Computed values

Calculations on the (100) surface of PdPtGe (space group I-4m2, tetragonal) (thickness t = 7.9 Å) with PBEsol yield an E_surf of 1.45 J/m^2.

Calculations on the (100) surface of LaCuGa3 (space group I4mm, tetragonal) (thickness t = 6.4 Å) with PBEsol yield an E_surf of 1.26 J/m^2.

With PBEsol, we obtain for the (110) surface of B1 GaN (thickness t = 13.4 Å) an E_surf of 1.94 J/m^2.

With HISS, we obtain for the (110) surface of Sc4ZrRu5 (space group P4/mmm, tetragonal) (thickness t = 4.5 Å) (remark: doubtful: it includes the strain energy of another functional's geometry) an E_surf of 2.34 J/m^2.

With SevenNet-l3i5 (machine-learned potential), we obtain for the (010) surface of Ti3MoCo2Si3 (space group Amm2) (10.7 Å film) an E_surf of 2.23 J/m^2.

Calculations on the (010) surface of TiMn2Pt3 (space group Cmmm, orthorhombic) (thickness t = 11.8 Å) with PBEsol (remark: not the ground state) yield an E_surf of 2.27 J/m^2.

With HSE06, we obtain for the (010) surface of Hf2RuSi2 (space group C2/m, monoclinic) (thickness t = 8.0 Å) (remark: doubtful: it includes the strain energy of another functional's geometry) an E_surf of 2.69 J/m^2.

With HSE06, we obtain for the (110) surface of Mg3PtPd (space group Cmcm, orthorhombic) (thickness t = 8.8 Å) (remark: doubtful: it includes the strain energy of another functional's geometry) an E_surf of 1.17 J/m^2.

Calculations on the (100) surface of BaCaAsF (space group P4/nmm, tetragonal) (thickness t = 9.4 Å) with PBEsol yield an E_surf of 0.59 J/m^2.

Calculations on the (11-20) surface of V2CGe (space group P63/mmc, hexagonal) (thickness t = 5.9 Å) with r2SCAN yield an E_surf of 2.53 J/m^2.

Calculations on the (110) surface of YScAgCu (space group F-43m, cubic) (thickness t = 9.7 Å) with LDA (remark: doubtful: it includes the strain energy of another functional's geometry) yield an E_surf of 1.44 J/m^2.

With BEEF-vdW, we obtain for the (001) surface of Ba2NiN2 (space group I4/mmm) (18.9 Å film) (remark: doubtful: it includes the strain energy of another functional's geometry) an E_surf of 0.52 J/m^2.

With r2SCAN, we obtain for the (110) surface of TiRh2Al3 (space group P4/mmm, tetragonal) (thickness t = 8.3 Å) an E_surf of 1.96 J/m^2.

With HISS, we obtain for the (11-20) surface of KNaCu2Te2 (space group P-3m1) (11.0 Å film) (remark: doubtful: it includes the strain energy of another functional's geometry) an E_surf of 0.41 J/m^2.

Calculations on the (110) surface of Ca3LaGe2 (space group Pmc21, orthorhombic) (thickness t = 12.7 Å) with HSE06 (remark: doubtful: it includes the strain energy of another functional's geometry) yield an E_surf of 0.86 J/m^2.

With r2SCAN, we obtain for the (110) surface of Ta5Fe (space group P4/mmm) (9.0 Å film) an E_surf of 2.62 J/m^2.

Calculations on the (100) surface of K2LaReN4 (space group I-4, tetragonal) (thickness t = 6.1 Å) with PET-OMat-S (machine-learned potential) yield an E_surf of 0.18 J/m^2.

With WC, we obtain for the (11-20) surface of KAuCl2 (space group P63/mmc, hexagonal) (thickness t = 9.9 Å) (remark: doubtful: it includes the strain energy of another functional's geometry) an E_surf of 0.13 J/m^2.

With PET-OMat-S (machine-learned potential), we obtain for the (100) surface of ScRu2P2 (space group I4/mmm) (7.9 Å film) an E_surf of 1.91 J/m^2.

With r2SCAN, we obtain for the (110) surface of YScZnIn (space group F-43m, cubic) (thickness t = 5.0 Å) an E_surf of 1.11 J/m^2.

Calculations on the (10-10) surface of Mg3La3PdIn2 (space group P-62m, hexagonal) (thickness t = 13.2 Å) with PBEsol yield an E_surf of 1.06 J/m^2.

With PET-OMat-S (machine-learned potential), we obtain for the (100) surface of LaRu2GeP (space group I4mm, tetragonal) (thickness t = 8.3 Å) an E_surf of 1.56 J/m^2.

With HISS, we obtain for the (110) surface of In4HgSe3 (space group Pmn21, orthorhombic) (thickness t = 12.0 Å) (remark: doubtful: it includes the strain energy of another functional's geometry) an E_surf of 0.35 J/m^2.

Calculations on the (11-20) surface of beta-SrCN2 (space group R-3m) (5.9 Å film) with HSE06 yield an E_surf of 0.62 J/m^2.